First-principles data

formula, case, method, remark, core-level Zr 3d5/2 binding-energy shift (relative to the substrate's own line) [eV], initial-state part of the Zr 3d5/2 shift (relative to the substrate's own line) [eV], final-state (screening) part of the Zr 3d5/2 shift (relative to the substrate's own line) [eV]
bare monoclinic ZrO2(-111), "surface Zr atom (bonded to 6 O, and to N of the adsorbate; 0.8 Å below the adsorbate-free surface's top heavy atom; one of 2 alike) beside intact adsorbed SiH2(NHtBu)2, coverage 0.75 per nm²", r2SCAN ΔSCF on r2SCAN+rVV10 geometries, "its lab check passed, but had no case like this; less sure for a transition metal in a compound", -0.07, -0.09, 0.02